r²SCAN, quasi-harmonic to first order gives Mn2CrO4 (#15) a mean linear thermal expansion at 300 K by r2SCAN of 4.9 10⁻⁶/K, a mean linear thermal expansion from 300 to 1000 K by r2SCAN of 6.3 10⁻⁶/K, a mean Grüneisen parameter at 300 K by r2SCAN of 0.86 and a thermal pressure coefficient at 300 K by r2SCAN of 2.50 MPa/K. r²SCAN+rVV10 predicts that KMgSbTe3(10-1) surface (#11) has an ionization energy of 3.56 eV. r²SCAN predicts that the (01-1) surface of La17Sc6MoO36 (P1) (remark: may be polar) has a surface energy of 1.06 J/m2. HSE06 predicts that La9Al5Se21 (#146) has a net moment of 0.00 μB/atom.